Computed values

Calculations on an O atom (bonded to 2 In and 1 Ga; 3.11 Å from the defect) at an O vacancy (charge +2; the missing O was bonded to 1 In and 2 Ga; nearest metals In at 2.2 Å, Ga at 2.4 Å, Ga at 3.2 Å, In at 3.7 Å and Ga at 3.8 Å) in non-crystalline In–Ga–Zn oxide with [In]:[Ga]:[Zn] = 3:2:1 with r2SCAN (remark: not checked against measurements; a learned potential made the glass; without the cell's charged background, about 0.2 eV higher per unit of positive charge; with the core hole its sign may differ) yield a ΔEB(O 1s, initial state) with respect to the pristine-film O average of -0.22 eV and an initial-state ΔBE(O 1s) vs. the same atom without the defect of 0.05 eV.
With r2SCAN, we obtain for an O atom (bonded to 4 In; 2.72 Å from the defect) at an O vacancy holding one H (charge -1; as H on metal; the missing O was bonded to 4 In; nearest metals In at 2.0 Å, In at 2.5 Å, In at 2.5 Å, Ga at 2.7 Å and In at 3.2 Å) in non-crystalline In–Ga–Zn oxide with [In]:[Ga]:[Zn] = 10:1:1 (remark: not checked against measurements; a learned potential made the glass; it may ionize in a larger cell; metals trap two of the electrons, and in HSE06 such forms are almost never as stable as charge +1; includes a lasting rearrangement of the glass; without the cell's charged background, about 0.2 eV higher per unit of positive charge; with the core hole its sign may differ) a ΔEB(O 1s, initial state) with respect to the pristine-film O average of 0.44 eV and an initial-state ΔBE(O 1s) vs. the same atom without the defect of -0.14 eV.
Calculations on an O atom (bonded to 4 Zn; 2.80 Å from the defect) at an O vacancy (charge 0; the missing O was bonded to 1 In and 2 Zn; nearest metals Zn at 1.2 Å, In at 1.8 Å, Zn at 2.5 Å, Zn at 3.3 Å and Zn at 3.3 Å) in non-crystalline In–Ga–Zn oxide with [In]:[Ga]:[Zn] = 2:1:3 with r2SCAN (remark: not checked against measurements; a learned potential made the glass; with the core hole its sign may differ) yield a ΔEB(O 1s, initial state) with respect to the pristine-film O average of 0.33 eV and an initial-state ΔBE(O 1s) vs. the same atom without the defect of 0.38 eV.
Calculations on an O atom (bonded to 1 Ga and 3 Zn; 3.86 Å from the defect) at an O vacancy holding one H (charge +1; as H on metal; the missing O was bonded to 1 Ga and 2 Zn; nearest metals Zn at 1.7 Å, Zn at 1.9 Å, Ga at 2.4 Å, Zn at 2.8 Å and Zn at 2.8 Å) in amorphous Ga-Zn oxide (Ga:Zn = 1:5) with r2SCAN (remark: not checked against measurements; a learned potential made the glass; without the cell's charged background, about 0.2 eV higher per unit of positive charge; with the core hole its sign may differ) yield a ΔEB(O 1s, initial state) with respect to the pristine-film O average of -0.46 eV and an initial-state ΔBE(O 1s) vs. the same atom without the defect of -0.01 eV.
Calculations on an O atom (bonded to 3 Zn; 2.75 Å from the defect) at an O vacancy with one H 3.8 Å away (charge -1; as H on metal; the missing O was bonded to 2 Ga and 1 Zn; the metals nearest to the vacant site are Zn at 1.7 Å, Ga at 1.8 Å, Zn at 2.1 Å, Zn at 2.4 Å and Zn at 2.8 Å) in amorphous Ga-Zn oxide (Ga:Zn = 1:2) with r2SCAN (remark: not checked against measurements; a learned potential made the glass; metals trap two of the electrons, and in HSE06 such forms are almost never as stable as charge +1; without the cell's charged background, about 0.2 eV higher per unit of positive charge; with the core hole its sign may differ) yield a ΔEB(O 1s, initial state) with respect to the pristine-film O average of -0.78 eV and an initial-state ΔBE(O 1s) vs. the same atom without the defect of -0.24 eV.
Calculations on an O atom (bonded to 1 Ga and 3 Zn; 2.75 Å from the defect) at interstitial H (charge -1; as H on metal; nearest metals Zn at 1.7 Å, Zn at 1.7 Å, Ga at 2.6 Å, Ga at 3.0 Å and Zn at 3.4 Å) in amorphous Ga-Zn oxide (Ga:Zn = 1:1) with r2SCAN (remark: not checked against measurements; a learned potential made the glass; the structure isn't a minimum in HSE06; usually not the lowest form at this charge; without the cell's charged background, about 0.2 eV higher per unit of positive charge; with the core hole its sign may differ) yield a ΔEB(O 1s, initial state) with respect to the pristine-film O average of -0.09 eV and an initial-state ΔBE(O 1s) vs. the same atom without the defect of -0.28 eV.
Calculations on an O atom (bonded to 2 In and 1 Ga; 2.90 Å from the defect) at an O vacancy holding one H (charge +1; as H on metal; the missing O was bonded to 1 In and 2 Ga; nearest metals Ga at 1.6 Å, Ga at 2.8 Å, In at 2.8 Å, In at 2.9 Å and Zn at 3.2 Å) in non-crystalline In–Ga–Zn oxide with [In]:[Ga]:[Zn] = 1:2:1 with r2SCAN (remark: not checked against measurements; a learned potential made the glass; without the cell's charged background, about 0.2 eV higher per unit of positive charge; with the core hole its sign may differ) yield a ΔEB(O 1s, initial state) with respect to the pristine-film O average of -0.23 eV and an initial-state ΔBE(O 1s) vs. the same atom without the defect of -0.02 eV.
With r2SCAN, we obtain for an O atom (bonded to 3 In and 1 Zn; 2.89 Å from the defect) at interstitial H (charge -1; as a hydroxyl; nearest metals Zn at 2.4 Å, In at 2.6 Å, In at 2.7 Å, Ga at 2.9 Å and Zn at 2.9 Å) in non-crystalline In–Ga–Zn oxide with [In]:[Ga]:[Zn] = 1:1:2 (remark: not checked against measurements; a learned potential made the glass; it may ionize in a larger cell; metals trap two of the electrons, and in HSE06 such forms are almost never as stable as charge +1; includes a lasting rearrangement of the glass; without the cell's charged background, about 0.2 eV higher per unit of positive charge; with the core hole its sign may differ) a ΔEB(O 1s, initial state) with respect to the pristine-film O average of 0.03 eV and an initial-state ΔBE(O 1s) vs. the same atom without the defect of -0.15 eV.
With r2SCAN, we obtain for an O atom (bonded to 1 In, 1 Ga and 1 Zn; 3.73 Å from the defect) at an O vacancy (charge +2; the missing O was bonded to 2 In and 2 Zn; nearest metals Zn at 2.2 Å, In at 2.2 Å, Zn at 2.6 Å, In at 2.6 Å and Ga at 3.3 Å) in amorphous In-Ga-Zn oxide (In:Ga:Zn = 5:1:6) (remark: not checked against measurements; a learned potential made the glass; without the cell's charged background, about 0.2 eV higher per unit of positive charge; with the core hole its sign may differ) a ΔEB(O 1s, initial state) with respect to the pristine-film O average of -0.08 eV and an initial-state ΔBE(O 1s) vs. the same atom without the defect of 0.05 eV.
With r2SCAN, we obtain for an O atom (bonded to 1 In and 2 Ga; 3.46 Å from the defect) at interstitial H (charge -1; as a hydroxyl; nearest metals Ga at 2.3 Å, Ga at 2.7 Å, Ga at 2.7 Å, Ga at 2.7 Å and In at 2.8 Å) in amorphous ternary oxide containing indium and gallium in a mole ratio of 1 to 5 (remark: not checked against measurements; a learned potential made the glass; metals trap two of the electrons, and in HSE06 such forms are almost never as stable as charge +1; includes a lasting rearrangement of the glass; without the cell's charged background, about 0.2 eV higher per unit of positive charge; with the core hole its sign may differ) a ΔEB(O 1s, initial state) with respect to the pristine-film O average of -0.08 eV and an initial-state ΔBE(O 1s) vs. the same atom without the defect of 0.07 eV.
Calculations on an O atom (bonded to 1 In, 1 Ga and 2 Zn; to 1 Ga and 2 Zn without the defect; 2.81 Å from the defect) at interstitial H (charge -1; as H on metal; nearest metals Zn at 1.6 Å, Ga at 2.9 Å, In at 3.0 Å, Zn at 3.0 Å and In at 3.5 Å) in non-crystalline In–Ga–Zn oxide with [In]:[Ga]:[Zn] = 2:1:2 with r2SCAN (remark: not checked against measurements; a learned potential made the glass; usually not the lowest form at this charge; without the cell's charged background, about 0.2 eV higher per unit of positive charge; with the core hole its sign may differ) yield a ΔEB(O 1s, initial state) with respect to the pristine-film O average of 0.29 eV and an initial-state ΔBE(O 1s) vs. the same atom without the defect of -0.08 eV.
With r2SCAN, we obtain for an O atom (bonded to 3 Ga; 3.14 Å from the defect) at an O vacancy holding one H (charge -1; as H on metal; the missing O was bonded to 2 In and 2 Ga; nearest metals In at 1.8 Å, Ga at 2.0 Å, In at 2.1 Å, Ga at 2.5 Å and Ga at 3.7 Å) in amorphous ternary oxide containing indium and gallium in a mole ratio of 1 to 2 (remark: not checked against measurements; a learned potential made the glass; metals trap two of the electrons, and in HSE06 such forms are almost never as stable as charge +1; without the cell's charged background, about 0.2 eV higher per unit of positive charge; with the core hole its sign may differ) a ΔEB(O 1s, initial state) with respect to the pristine-film O average of 0.26 eV and an initial-state ΔBE(O 1s) vs. the same atom without the defect of 0.02 eV.
With r2SCAN, we obtain for an O atom (bonded to 3 Ga and 1 Zn; 2.41 Å from the defect) at an O vacancy holding two H (charge 0; as two H on metals; the missing O was bonded to 3 Ga; nearest metals Ga at 1.9 Å, Ga at 2.1 Å, Ga at 2.6 Å, Ga at 3.0 Å and Ga at 3.4 Å) in amorphous Ga-Zn oxide (Ga:Zn = 5:1) (remark: not checked against measurements; a learned potential made the glass; with the core hole its sign may differ) a ΔEB(O 1s, initial state) with respect to the pristine-film O average of -0.12 eV and an initial-state ΔBE(O 1s) vs. the same atom without the defect of 0.07 eV.
With r2SCAN, we obtain for an O atom (bonded to 3 Ga; 2.66 Å from the defect) at interstitial H (charge -1; as H on metal; nearest metals In at 1.8 Å, Ga at 2.2 Å, Ga at 2.5 Å, Ga at 2.7 Å and In at 2.8 Å) in non-crystalline In–Ga–Zn oxide with [In]:[Ga]:[Zn] = 1:4:1 (remark: not checked against measurements; a learned potential made the glass; usually not the lowest form at this charge; includes a lasting rearrangement of the glass; without the cell's charged background, about 0.2 eV higher per unit of positive charge; with the core hole its sign may differ) a ΔEB(O 1s, initial state) with respect to the pristine-film O average of 0.41 eV and an initial-state ΔBE(O 1s) vs. the same atom without the defect of 0.07 eV.
With r2SCAN, we obtain for an O atom (bonded to 4 In; 3.58 Å from the defect) at an O vacancy (charge +2; the missing O was bonded to 2 In and 1 Ga; nearest metals In at 2.3 Å, Ga at 2.3 Å, In at 2.4 Å, Ga at 3.2 Å and In at 3.4 Å) in amorphous ternary oxide containing indium and gallium in a mole ratio of 3 to 1 (remark: not checked against measurements; a learned potential made the glass; includes a lasting rearrangement of the glass; without the cell's charged background, about 0.2 eV higher per unit of positive charge; with the core hole its sign may differ) a ΔEB(O 1s, initial state) with respect to the pristine-film O average of -0.01 eV and an initial-state ΔBE(O 1s) vs. the same atom without the defect of 0.20 eV.
With r2SCAN, we obtain for an O atom (bonded to 3 Ga; 2.76 Å from the defect) at interstitial H (charge -1; as H on metal; nearest metals Ga at 1.5 Å, Ga at 2.5 Å, Ga at 2.8 Å, Ga at 3.2 Å and Ga at 3.4 Å) in amorphous Ga₂O₃ (remark: not checked against measurements; a learned potential made the glass; usually not the lowest form at this charge; without the cell's charged background, about 0.2 eV higher per unit of positive charge; with the core hole its sign may differ) a ΔEB(O 1s, initial state) with respect to the pristine-film O average of 0.15 eV and an initial-state ΔBE(O 1s) vs. the same atom without the defect of -0.24 eV.